InGaZnO₄ (amorphous), Zn atom (bonded to 5 O at 1.98 to 2.27 Å), defect-free quenched configuration #3 / LAK on r2SCAN geometries (remark: such values missed their lab check; a learned potential made the glass) / ⁶⁷Zn C_Q 26.5 MHz
abstraction reaction HfI₄ + SiH₃ → HfI₃ + SiH₃I in the gas phase / r2SCAN-D4//ωB97X-D3(BJ) (remark: the same calculation in ωB97M-V missed its lab check on transition metals' reaction enthalpies; strong spin-orbit coupling is left out) / 298 K reaction enthalpy 47.6 kJ mol⁻¹
HNMe2 adsorbed on α-cristobalite SiO2(101) with 4.9 single silanols per nm², molecular adsorption, coverage 0.61 nm⁻² / RPA+rSE@PBEsol//r2SCAN+rVV10 (remark: the same calculation in CCSD(T)-corrected RPA+rSE missed its lab check) / adsorption energy, defined as E(adsorbate/surface) − E(surface) − E(free adsorbate) -0.84 eV
H-terminated Si₀.₅Ge₀.₅(100)-(2×1) (one H per dimer atom), band of the Mo-Cl stretch of Cl bonded to Mo (mixed with the skeletal bend at Mo bonded to Cl, two O and Si; one mode per cell) at the reacting site after the step Si-H* + MoO2Cl2 → Si-MoO2Cl* + HCl, 1.2 nm² surface cell / r2SCAN+rVV10 (remark: not checked against measurements; this method's intensities are noisy on Si and Ge, and weak ones by twofold or more; one random arrangement of the alloy; the product may have lower forms) / IR intensity per cell with the field normal to the surface 7.2 km/mol
wurtzite AlN with 25% Be and 25% Ge on the cation sublattice, fully relaxed, single Al₂₄Be₁₂Ge₁₂N₄₈ SQS / r2SCAN (remark: the same calculation in r2SCAN+rVV10 missed its lab check) / high-frequency relative permittivity ε∞ perpendicular to c 4.62 / extraordinary component of the high-frequency dielectric tensor, E ∥ c 4.79
H-transfer step from adsorbed CH₃C(N)NCH₂O to the Cu(111) surface, CH₃C(N)NCH₂O* → CH₃C(N)NCHO* + H* / rev-vdW-DF2 (remark: this method missed its lab check) / barrier height from the adsorbed reactant to the transition state 0.75 eV
surface reaction CH₃C(CH₂)NH₂_ads → CH₃C(CH)NH₂_ads + H_ads on NiAl(110), Al/Ni termination / rev-vdW-DF2 (remark: not checked against measurements) / energy of reaction with all species adsorbed separately 0.05 eV
S substituting for Sc at the coincidence interface of Al3Sc(111) with Si-terminated 3C-SiC(111), 1 solute per 1.16 nm², 4:13 surface unit cell match, twist angle 13.9°, SiC strain 4.1% and 4.1% / r2SCAN (remark: not checked against measurements; an idealized interface, with no sites tried inside the SiC) / E_seg,min (from a substitutional site in bulk Al₃Sc, negative if bound) -2.36 eV
dimolybdenum carbide (Mo₂C) (Pbcn, No. 60), Hᵢ migration, tunneling neglected, along the fastest direction [001] / PBEsol + harmonic transition-state theory on rescaled r2SCAN geometries and vibrations (remark: not checked against measurements) / log10 diffusivity (m²/s, T = 100 °C) -15.7 / log10 diffusivity (m²/s, T = 400 °C) -11.5 / log10 diffusivity (m²/s, T = 800 °C) -9.6 / activation energy for diffusion from the Arrhenius slope at 400 °C 0.69 eV / common logarithm of the diffusion frequency factor D₀ in m²/s at 400 °C -6.3
clean molybdenum (110) surface, reaction MoOCl4 → MoOCl3* + Cl* at a full inhibitor layer of bis(dimethylamino)dimethylsilane (bound by SiMe2(NMe2)2 → SiC6H17N2* + ½ H2; 2.0 per nm²), surface cell area 1.54 nm², p = 10 Pa / transition-state theory on rev-vdW-DF2//r2SCAN+rVV10 (remark: not checked against measurements; an upper limit; the inhibitors move aside, over an unknown barrier; with estimated vibrations) / log10 γ (γ = reaction probability per collision) at 400 °C 0.0
sinoite (disilicon dinitride oxide), Si monovacancy, spin magnetic moments of 1 and 0 μB in charge states -1 and -2, respectively, metastable in charge state -1 / DD-r2SCAN + one-dimensional multiphonon theory with HSE06 coupling (remark: one charge is never the lowest (negative U); from an extrapolated curve; other routes probably dominate; such values missed their lab check badly, and real capture can be far faster) / σp (direct multiphonon, 300 K, q = -2) 1.8e-20 cm²
germanium-doped R3m InGaZnO₄ with a dopant concentration of 3.1×10²¹ cm⁻³ (25% of the zinc sites), Ga/Zn layer-ordered crystal, periodic neutral dopants, pristine r2SCAN cell, no SOC / HSE06 on r2SCAN geometries (remark: not checked against measurements) / doped-to-undoped band velocity ratio at the Fermi surface, corrected for supercell band folding 1.16 / unfolded spectral weight at the Fermi level 80 % / Ge character of the band at the Fermi surface 8.5 % / fraction of the band on the replaced host atom prior to doping, at the Fermi surface 2.0 %
diamond cubic Si (Fd-3m), Zn on Si's site next to interstitial Cu, in its lowest form at each charge / DD-r2SCAN / charge-state transition level (1−/0) referenced to the VBM 0.36 eV / dε(0/-1)/dP, referenced to the VBM -5 meV/GPa / ∂(E_CBM − ε(0/-1))/∂P -12 meV/GPa
formation of SiH₂BrSiBr₃ from SiBr₄ and SiH₂ via gas-phase insertion / ωB97X-D3(BJ) / d(Si-Br) for the reacting bond of reactant 1 2.18 Å / Mayer's bond order for the reacting silicon-bromine bond in the first-listed reactant 1.26 / net charge on the Si atom in reactant 1 by Hirshfeld partitioning 0.25 e
gas-phase DEA reaction e⁻ + PtF → Pt⁻ + F / r2SCAN-D4//ωB97X-D3(BJ) (remark: not checked against measurements) / reaction threshold energy from thermochemistry at 0 K 1.53 eV
amorphous HfO2 with 6.7 OH per nm², BCl3 adsorbed, 1.19 nm² cell / r2SCAN+rVV10 (remark: not checked against measurements; includes a surface proton's move; one patch of a glass that a learned potential made) / molecular E_ads, negative for exothermic adsorption -2.25 eV
the reaction Rh(Me-amd)(CO)2(g) → Rh(s) + CH3NC(CH3)NCH2(g) + 2 CO(g) + 1/2 H2(g), Me-amd: N,N'-dimethylacetamidinate / CCSD(T) with measured sublimation enthalpies / reaction enthalpy ΔH at T = 298 K 1.55 eV
Cu2O(100) with 5.6 bridging OH per nm² (a model of copper's native oxide), carrying the product of O-H* + MoCl5 → O-MoCl4* + HCl, reaction MoCl4* + H2 → MoHCl3* + HCl, surface cell area 1.43 nm², p = 10 Pa / transition-state theory on HSE06-D3(BJ)//r2SCAN+rVV10 (remark: not checked against measurements; a lower path may exist; its electronic state is in doubt) / Arrhenius activation energy of the reaction from the adsorbed state at 250 °C 1.11 eV / log10 of the rate constant from the adsorbed state in s⁻¹ at 250 °C 0.9 / log10 of the back-reaction rate constant in s⁻¹ at 250 °C 11.0 / log10 γ (γ = reaction probability per collision) at 250 °C -13.3
isolated Ni atom on suspended single-layer h-BN containing a V_B, strained 4% biaxially in tension, at its adsorption site / r2SCAN+rVV10 / Bader charge on the Ni atom 1.07 e / Hirshfeld-partitioned spin magnetization on Ni 0.76 μ_B / total magnetic moment 1 μ_B / minimum Ni–N distance 1.79 Å
amorphous Si₃N₄ with 4.3×10¹⁴ cm⁻² NH₂ and 4.3×10¹⁴ cm⁻² NH, reaction N-H* + Hf(NMe2)4 → N-Hf(NMe2)3* + HNMe2 (Hf(NMe2)4 = tetrakis(dimethylamido)hafnium) at a full inhibitor layer of pivalic acid (bound by tBuCOOH + NH2* → C5H9O2* + NH3; 3.4 per nm²), less one molecule per cell,, surface cell area 1.16 nm² / r2SCAN+rVV10 (remark: not checked against measurements; its edge-sharing tetrahedra may be unusually reactive; one patch of a glass that a learned potential made; the slab has a lower form) / ETS − E(separated reactants) 1.74 eV / activation energy from the adsorbed state 2.50 eV / shift of the transition-state energy by the inhibitor, inhibited less uninhibited surface, each at its best site 2.65 eV / reaction energy with the products still adsorbed, referenced to the separated reactants 1.21 eV / reaction energy from the separated reactants to the separated products 0.84 eV
ruthenium aluminide (RuAl) (Pm3̄m, No. 221), (2 0 1) face, unreconstructed, vicinal to Al-ended (100), lowest-energy edge termination in PBEsol at midway chemical potentials, whose least coordinated atom is Al with 6 neighbours, with 0.5 more Al atoms per period than the crystal and its terraces would have / r2SCAN+rVV10 on rescaled PBEsol geometries (remark: not checked against measurements) / WF 4.06 eV
a-In–Ga–Zn–O with cation ratio In:Ga:Zn = 3:1:1, In atom (bonded to 5 O; 3.47 Å from the defect) at interstitial H (charge -1; as H on metal; nearest metals Zn at 1.7 Å, In at 1.9 Å, Zn at 2.3 Å, In at 2.7 Å and In at 3.3 Å) / r2SCAN (remark: such values missed their lab check, which had only other elements; a learned potential made the glass; usually not the lowest form at this charge; includes a lasting rearrangement of the glass) / ¹¹⁵In nuclear quadrupole coupling constant (C_Q) 203 MHz / quadrupole asymmetry parameter η 0.85
gas-phase dipolar dissociation e⁻ + Au(PH₃) → PH₃⁺ + Au⁻ + e⁻ / r2SCAN-D4//ωB97X-D3(BJ) (remark: not checked against measurements) / reaction threshold energy from thermochemistry at 0 K 8.59 eV
polar orthorhombic Hf₀.₅Zr₀.₅O₂ (space group 29) with a cation-site Ti fraction of 6.25%, (111) thin film under -3% epitaxial strain, equal biaxial, one Hf₁₅Zr₁₅Ti₂O₆₄ SQS supercell, single-domain, Cartesian 1 along the longest lattice vector of the polar cell, 3 along +P with fluorite as the zero of polarization / PBEsol (remark: not checked against measurements) / piezoelectric charge constant d33,f of a clamped film, perpendicular to the film plane -3.36 pm/V
otherwise adsorbate-free Ge(001)-(2×1), reaction BH2* → BH* + H* (decomposition of an adsorbed fragment; the group's H moves to a surface Ge atom that is bonded to its site, and its B atom bonds to a surface Ge atom that is bonded to its site) at neighbouring atoms of two dimers in one row (Ge-BH2 and Ge-H), 2.56 nm² supercell / HSE06-D3(BJ)//r2SCAN+rVV10 (remark: not checked against measurements; other bonds change too; the surface rearranged as it relaxed) / ΔrE 0.34 eV
formation of MoO(SiCl₃)Cl₃ from MoOCl₄ and SiCl₂ via gas-phase insertion / ωB97X-D3(BJ) / d(Mo-Cl) for the reacting bond of reactant 1 2.27 Å / Mayer's bond order for the reacting molybdenum-chlorine bond in the first-listed reactant 1.09 / net charge on the Mo atom in reactant 1 by Hirshfeld partitioning 0.82 e
a-In–Ga–Zn–O with cation ratio In:Ga:Zn = 10:1:1, In atom (neighbours O at 2.06, 2.09, 2.12, 2.15 and 2.17 Å; nearest metal In at 3.23 Å; 3.88 Å from the defect) at interstitial H (charge +1; as a hydroxyl; nearest metals Ga at 2.4 Å, In at 2.6 Å, In at 2.9 Å, In at 3.1 Å and In at 3.3 Å) / LAK on r2SCAN geometries (remark: such values missed their lab check, which had only other elements; a learned potential made the glass; includes a lasting rearrangement of the glass) / ¹¹⁵In nuclear quadrupole coupling constant (C_Q) 193 MHz / quadrupole asymmetry parameter η 0.43
gaseous CF2Br2, name: dibromodifluoromethane / r2SCAN-D4//ωB97X-D3(BJ) (remark: this method's mean absolute error is over its lab check's limit) / IE_v 10.58 eV
the gas-phase silylation NbF5 + SiHCl3 → Nb(SiCl3)F4 + HF / ωB97X-D3(BJ) / d(Nb-F) for the reacting bond of reactant 1 1.87 Å / Mayer's bond order for the reacting niobium-fluorine bond in the first-listed reactant 0.93 / net charge on the Nb atom in reactant 1 by Hirshfeld partitioning 1.16 e / second reactant's reacting H–Si bond length 1.47 Å / BO_Mayer(H–Si) of the reacting bond in reactant 2 0.94
gas-phase reaction Mo(N(CH3)2)4 → MoH(N(CH3)2)3 + CH3NCH2 / PBE0-D3(BJ) (remark: not checked against measurements; a ground state's spin is unsure) / ΔH_298K of reaction 180.8 kJ mol⁻¹ / reaction entropy at 298 K and 1 bar 216 J/(mol K)
an extra Mo atom in amorphous W50Si20N30, relaxed from the largest voids, mean over sites / RPBE on r2SCAN geometries (remark: the same calculation in r2SCAN missed its lab check; a learned potential made the glass; the glass settled further at some sites; some hops end in hardly any well; single hops understate the barrier to diffusion) / minimum single-hop barrier 1.40 eV / solution energy at the saddle point of the lowest-barrier hop, relative to bulk Mo 1.85 eV
defect-pyrochlore NaNbO3, stress-free / LDA (remark: not checked against measurements; the defect-pyrochlore cell is probably only metastable; the defect-pyrochlore cell's phonons weren't tested) / total energy referenced to the perovskite polymorph 641.9 meV per formula unit